Relaxed structures from a DFT study of an As dangling bond (backed by one As, one Ga and one In) near the interface of Al2O3 on As-terminated In0.5Ga0.5As(001)

They can include metastable forms and reference structures, such as a clean host or a free molecule. Learned potentials proposed many of the starting structures, and made any amorphous part.

A reaction's end (Al58As56Ga24H5In24O81S, net moment 1 μB), relaxed in HSE06 under constraints:
249
Lattice="11.849 0 0 0 11.7451 0 -0.5169 -0.4714 31.2563" pbc="T T T"
H 0.165 0.296 0.149
As 4.089 4.74 0.197
As 1.335 1.241 0.295
As 7.874 2.117 0.251
As 7.914 7.645 0.279
As 10.533 4.855 0.386
H 5.187 5.767 0.428
As 0.543 6.519 0.478
As 3.379 9.339 0.62
As 9.208 9.651 0.731
In 5.672 8.678 1.576
Ga 8.317 0.042 1.744
In 11.617 2.916 1.739
In 5.645 2.979 1.682
Ga 2.698 11.437 1.692
In 11.464 8.695 1.767
Ga 2.521 5.748 1.862
Ga 8.886 5.929 1.888
As 4.089 1.32 3.057
As 9.983 1.337 3.11
As 7.301 4.404 3.149
As 4.085 7.178 3.195
As 1.254 10.128 3.235
As 7.144 10.144 3.231
As 1.375 4.177 3.352
As 10.076 7.28 3.502
Ga 8.617 2.828 4.597
Ga 2.696 8.649 4.646
Ga 2.781 2.719 4.705
In 5.635 5.726 4.711
In 11.524 11.609 4.681
In 5.594 11.655 4.698
In 11.64 5.679 4.813
Ga 8.592 8.733 4.768
As 1.343 1.291 6.139
As 7.267 1.355 6.107
As 4.028 10.142 6.144
As 4.108 4.203 6.183
As 9.962 4.226 6.172
As 1.38 7.209 6.188
As 7.212 7.229 6.174
As 9.975 10.174 6.209
Ga 8.617 -0.095 7.625
In 11.612 2.781 7.617
Ga 2.73 5.71 7.614
Ga 8.606 5.75 7.614
In 5.641 8.706 7.649
In 11.599 8.67 7.644
Ga 2.69 11.585 7.644
In 5.707 2.774 7.667
As 4.091 1.298 9.109
As 10.013 1.326 9.085
As 1.348 4.269 9.078
As 7.269 4.29 9.114
As 4.078 7.174 9.083
As 9.985 7.199 9.096
As 1.344 10.128 9.126
As 7.265 10.176 9.093
Ga 2.729 2.805 10.541
Ga 8.672 2.816 10.534
In 5.702 -0.134 10.619
In 11.601 -0.131 10.577
In 5.649 5.738 10.594
In 11.572 5.707 10.558
Ga 2.715 8.617 10.559
Ga 8.633 8.704 10.567
As 1.339 1.382 12.005
As 7.317 1.401 12.03
As 1.313 7.164 12.019
As 7.251 7.223 12.022
As 4.137 10.044 12.002
As 4.083 4.234 12.068
As 10.035 4.203 12.057
As 10.028 10.155 12.054
Ga 2.755 -0.157 13.314
Ga 8.615 5.705 13.411
Ga 8.718 -0.023 13.493
Ga 2.634 5.668 13.496
In 11.619 8.655 13.521
In -0.204 2.792 13.615
In 5.756 2.838 13.57
In 5.706 8.64 13.613
As 4.108 1.242 14.802
As 1.392 10.245 14.825
As 3.974 7.112 14.948
As 9.936 7.133 14.875
As 7.365 10.27 14.9
As 10.1 1.334 15.15
As 7.284 4.412 15.065
As 1.351 4.246 15.151
Ga 8.746 8.775 16.308
Ga 2.819 8.861 16.288
In 5.593 -0.198 16.39
Ga 2.755 2.523 16.423
Ga 8.68 2.927 16.477
In 11.497 5.789 16.484
In -0.109 -0.229 16.621
In 5.488 5.714 16.583
As 0.708 7.983 17.493
As 6.55 7.967 17.507
H 8.421 0.31 17.721
As 4.568 3.493 17.747
As 2.115 0.561 17.786
As 7.313 1.347 17.774
As 10.607 9.471 17.906
As 4.654 9.592 17.869
As 9.997 4.49 18.242
H 1.022 7.686 18.945
Al 3.034 3.937 19.452
O 9.626 -0.234 19.74
O 1.437 4.654 19.749
O 6.904 5.897 19.817
Al -0.14 3.742 19.859
Al 6.939 7.844 19.898
O 0.02 1.958 19.97
Al 8.655 5.709 19.973
Al 1.588 1.044 20.093
Al 7.498 1.735 20.202
O 6.971 9.62 20.167
O 4.558 0.351 20.306
O 8.797 7.484 20.392
Al 10.431 1.044 20.512
O 9.165 2.33 20.522
Al 8.364 10.668 20.516
O 3.853 5.154 20.561
Al 5.665 10.825 20.621
O 2.774 2.481 20.659
O 6.129 2.785 20.711
Al 4.531 1.956 20.772
Al 5.506 5.746 20.874
O 7.158 0.16 20.957
Al 2.164 5.829 21.045
O 5.483 7.513 21.076
O 1.147 -0.125 21.293
O 2.67 7.512 21.391
O 11.165 3.886 21.571
O 8.772 4.955 21.596
O 0.429 6.385 21.588
Al 9.862 8.248 21.657
O -0.29 8.889 21.853
O 9.155 9.871 21.879
Al 9.38 3.322 22.011
Al 4.174 8.324 21.992
O 4.784 10.036 22.009
O 10.526 0.719 22.283
O 6.28 5.125 22.397
Al 1.113 7.855 22.364
Al 0.657 10.407 22.396
O 4.446 2.657 22.497
Al 6.22 3.324 22.46
O 2.008 4.738 22.493
O 7.838 2.553 22.647
Al 0.213 4.986 22.62
Al 2.733 3.174 22.748
Al 7.965 5.885 22.917
O 9.299 7.166 22.979
O 1.964 9.397 23
Al 9.757 10.825 23.244
O 1.262 2.39 23.321
Al 11.44 1.785 23.369
Al 4.854 10.981 23.571
O 5.943 0.758 23.734
O 10.154 2.982 23.66
O 4.142 7.724 23.693
O 11.426 10.732 23.853
O 8.515 0.024 24.035
Al 7.525 1.484 24.023
O 3.592 0.518 24.094
O 1.273 7.292 24.057
O 7.12 7.029 24.238
O 6.159 3.16 24.308
O -0.375 5.165 24.31
Al 4.682 1.944 24.414
O 8.367 4.846 24.38
O 6.187 10.024 24.377
Al 2.622 8.581 24.517
O 9.067 9.435 24.517
O 3.257 3.286 24.601
Al 8.829 7.716 24.615
Al 5.419 7.187 24.771
O 3.822 9.972 24.817
Al 10.005 4.252 24.895
O -0.009 1.364 25.048
Al 7.757 10.462 24.997
Al 6.718 4.649 25.086
Al 1.542 2.362 25.211
O 5.143 5.481 25.234
Al 0.862 6.083 25.291
Al -0.133 -0.325 25.489
Al 3.063 -0.298 25.631
O 7.941 1.658 25.821
Al 3.64 4.613 25.768
O 1.425 10.711 25.841
O 2.515 5.891 25.91
O 9.602 7.004 25.957
Al 5.354 9.848 25.983
O 4.988 1.967 26.237
O 1.018 3.68 26.218
O 2.504 1.292 26.27
O 5.354 8.091 26.301
O 2.289 8.42 26.255
O 9.898 3.422 26.447
O 10.342 0 26.576
O 7.125 10.247 26.618
Al 9.567 1.611 26.658
Al 6.598 2.345 26.741
O 6.842 4.109 26.735
O 0.355 6.693 26.887
O 4.431 11.098 26.868
Al 10.667 7.567 27.195
O 11.244 9.261 27.18
Al 1.215 9.559 27.261
O 3.578 3.875 27.411
Al 2.214 6.994 27.421
Al 3.56 2.065 27.48
Al 1.131 3.676 27.949
Al 5.241 7.628 28.036
O 3.876 6.525 28.226
Al 10.722 10.713 28.222
O 0.598 11.267 28.194
Al 9.715 3.722 28.283
Al 6.775 4.842 28.335
Al 7.716 10.056 28.292
O 9.386 1.968 28.412
O 6.915 2.06 28.419
O 6.623 6.58 28.383
O 8.4 8.497 28.442
O 1.924 2.186 28.582
O 1.88 8.457 28.575
Al 4.785 11.233 28.625
O -0.469 4.112 28.669
O 8.484 4.926 28.742
O 1.722 5.287 28.686
O 9.037 11.177 28.711
O 10.36 6.751 28.774
O 4.744 9.156 28.79
O 4.469 1.359 28.865
Al 3.644 4.894 28.943
Al 8.439 6.863 29.047
O 6.55 11.212 29.019
Al 1.66 0.501 29.209
Al 8.007 0.835 29.201
O 5.437 4.119 29.225
O 3.045 11.059 29.221
Al -0.048 5.743 29.3
Al 3.092 9.287 29.57
Al 5.675 2.369 29.674
H 10.859 8.412 29.897
S -0.486 9.604 30.244

A reaction's end (Al58As56Ga24H5In24O81S, net moment 1 μB), relaxed in HSE06:
249
Lattice="11.849 0 0 0 11.7451 0 -0.5169 -0.4714 31.2563" pbc="T T T"
As 7.928 2.151 0.221
As 4.124 4.729 0.2
As 7.995 7.556 0.239
H 0.188 0.279 0.263
As 1.372 1.211 0.341
As 10.633 4.862 0.387
H 5.255 5.733 0.386
As 0.606 6.568 0.515
As 9.561 9.776 0.491
As 3.466 9.328 0.628
In 5.819 8.677 1.498
Ga 8.623 0.07 1.688
In 5.708 2.936 1.663
Ga 2.771 11.41 1.711
In 11.723 2.953 1.768
Ga 8.903 5.874 1.83
Ga 2.61 5.792 1.87
In 11.469 8.639 1.964
As 4.153 1.305 3.063
As 7.346 4.373 3.147
As 7.312 10.176 3.117
As 10.099 1.415 3.169
As 4.198 7.22 3.174
As 1.334 10.118 3.273
As 1.479 4.214 3.365
As 10.04 7.184 3.539
Ga 8.682 2.854 4.63
In 5.734 11.63 4.626
Ga 2.861 2.724 4.711
In 5.703 5.735 4.699
Ga 2.804 8.66 4.659
In 11.611 11.628 4.703
In 11.717 5.679 4.834
Ga 8.631 8.753 4.752
As 7.333 1.352 6.104
As 4.141 10.169 6.126
As 1.421 1.31 6.156
As 4.18 4.216 6.185
As 10.03 4.245 6.201
As 1.457 7.226 6.187
As 7.268 7.242 6.175
As 10.038 10.176 6.197
Ga 8.678 -0.097 7.622
In 11.67 2.782 7.634
Ga 2.79 5.713 7.616
Ga 8.667 5.774 7.623
In 11.662 8.679 7.639
Ga 2.779 11.594 7.634
In 5.772 2.774 7.661
In 5.7 8.709 7.656
As 4.153 1.31 9.115
As 10.065 1.325 9.092
As 1.403 4.279 9.086
As 7.326 4.298 9.112
As 4.13 7.182 9.087
As 10.045 7.218 9.103
As 1.412 10.14 9.113
As 7.324 10.181 9.098
Ga 2.779 2.811 10.545
Ga 8.719 2.821 10.535
In 5.756 -0.131 10.621
In 11.658 -0.133 10.572
In 5.698 5.738 10.592
In 11.62 5.712 10.561
Ga 2.763 8.623 10.559
Ga 8.686 8.714 10.575
As 1.382 1.389 12.006
As 7.36 1.408 12.035
As 1.355 7.173 12.021
As 7.295 7.229 12.021
As 4.182 10.052 12.004
As 4.125 4.244 12.073
As 10.075 4.211 12.06
As 10.077 10.165 12.06
Ga 2.791 -0.154 13.314
Ga 8.649 5.711 13.415
Ga 8.758 -0.018 13.497
Ga 2.668 5.674 13.498
In -0.194 8.656 13.526
In -0.172 2.792 13.614
In 5.788 2.84 13.572
In 5.744 8.64 13.612
As 4.134 1.248 14.805
As 1.424 10.251 14.828
As 9.966 7.14 14.882
As 7.4 10.272 14.902
As 4.005 7.118 14.95
As 7.308 4.418 15.067
As 10.127 1.342 15.156
As 1.377 4.251 15.153
Ga 8.777 8.782 16.318
Ga 2.843 8.861 16.29
In 5.62 -0.199 16.381
Ga 2.771 2.526 16.423
Ga 8.697 2.933 16.478
In 11.517 5.788 16.491
In -0.086 -0.229 16.618
In 5.508 5.715 16.588
As 0.735 7.982 17.497
As 6.57 7.972 17.509
H 8.428 0.322 17.731
As 2.127 0.57 17.794
As 7.318 1.357 17.767
As 4.566 3.5 17.763
As 10.638 9.473 17.919
As 4.676 9.6 17.87
As 9.986 4.497 18.24
H 1.057 7.691 18.948
Al 3.005 3.937 19.448
O 9.592 -0.256 19.744
O 1.405 4.647 19.747
O 6.873 5.891 19.82
Al -0.169 3.728 19.857
Al 6.91 7.835 19.904
O -0.011 1.941 19.968
Al 8.627 5.703 19.969
Al 1.561 1.034 20.095
Al 7.464 1.729 20.197
O 6.936 9.606 20.187
O 4.514 0.346 20.313
O 8.768 7.475 20.396
Al 10.397 1.027 20.508
O 9.133 2.316 20.519
Al 8.323 10.66 20.524
O 3.818 5.153 20.562
Al 5.618 10.812 20.61
O 2.74 2.484 20.67
O 6.097 2.781 20.708
Al 4.499 1.954 20.766
O 7.115 0.154 20.946
Al 5.472 5.738 20.874
Al 2.126 5.828 21.041
O 5.447 7.503 21.08
O 1.117 -0.137 21.295
O 2.628 7.51 21.396
O 11.135 3.868 21.569
O 8.74 4.945 21.592
O 0.389 6.378 21.588
Al 9.826 8.237 21.663
O -0.328 8.877 21.858
O 9.117 9.861 21.886
Al 9.341 3.31 22.006
Al 4.135 8.312 21.996
O 4.73 10.028 22.005
O 10.493 0.705 22.28
O 6.246 5.115 22.397
Al 1.074 7.842 22.379
Al 0.619 10.393 22.392
O 4.416 2.649 22.497
Al 6.185 3.314 22.458
O 1.976 4.739 22.49
O 7.799 2.536 22.64
Al 0.179 4.975 22.615
Al 2.7 3.172 22.723
Al 7.93 5.874 22.913
O 9.257 7.158 22.985
O 1.912 9.384 23.023
Al 9.715 10.814 23.248
Al 11.408 1.792 23.346
O 1.228 2.397 23.301
Al 4.795 10.971 23.569
O 5.894 0.743 23.742
O 10.112 2.97 23.651
O 4.096 7.715 23.698
O 11.386 10.716 23.853
O 8.464 0.006 24.031
Al 7.477 1.471 24.018
O 3.54 0.511 24.096
O 1.238 7.269 24.069
O 7.077 7.007 24.245
O 6.126 3.147 24.308
O 11.434 5.151 24.3
Al 4.635 1.938 24.412
O 8.331 4.832 24.37
O 6.122 10.002 24.369
Al 2.574 8.557 24.539
O 9.017 9.421 24.528
O 3.214 3.285 24.593
Al 8.784 7.699 24.624
Al 5.374 7.171 24.77
O 3.757 9.964 24.827
Al 9.965 4.242 24.884
O -0.035 1.37 25.023
Al 7.692 10.442 24.983
Al 6.681 4.645 25.079
Al 1.513 2.375 25.192
O 5.1 5.465 25.235
Al 0.83 6.044 25.297
Al -0.162 -0.311 25.459
Al 3.012 -0.298 25.641
O 7.897 1.646 25.814
Al 3.596 4.603 25.776
O 2.487 5.896 25.921
O 1.366 10.73 25.904
O 9.553 6.98 25.966
Al 5.292 9.838 25.982
O 4.934 1.976 26.236
O 0.983 3.699 26.2
O 2.456 1.3 26.263
O 5.295 8.079 26.292
O 2.232 8.425 26.29
O 9.864 3.411 26.435
O 10.328 0.01 26.563
Al 9.516 1.612 26.65
O 7.058 10.234 26.607
Al 6.55 2.343 26.726
O 6.814 4.101 26.725
O 0.312 6.679 26.875
O 4.385 11.107 26.862
Al 10.625 7.533 27.2
O 11.178 9.235 27.216
Al 1.149 9.553 27.298
O 3.505 3.866 27.423
Al 2.149 6.982 27.444
Al 3.508 2.055 27.489
Al 1.099 3.677 27.939
Al 5.192 7.611 28.023
O 3.818 6.526 28.24
Al 10.617 10.723 28.153
Al 9.681 3.715 28.271
Al 6.746 4.837 28.325
Al 7.633 10.041 28.283
O 0.505 11.182 28.315
O 6.858 2.042 28.398
O 9.343 1.965 28.4
O 6.577 6.57 28.355
O 8.341 8.49 28.442
O 1.851 2.157 28.574
O 1.784 8.454 28.626
Al 4.73 11.236 28.622
O 8.951 11.186 28.644
O 11.345 4.105 28.655
O 8.457 4.921 28.725
O 1.674 5.284 28.699
O 10.342 6.76 28.806
O 4.694 9.146 28.76
O 4.419 1.357 28.878
Al 3.608 4.89 28.956
O 6.485 11.198 29.027
Al 8.384 6.855 29.065
Al 1.601 0.481 29.234
Al 7.947 0.836 29.188
O 5.401 4.11 29.195
O 2.989 11.042 29.2
Al -0.092 5.712 29.355
Al 3.062 9.27 29.567
Al 5.641 2.371 29.674
H 10.764 8.361 29.85
S 10.936 9.614 30.316
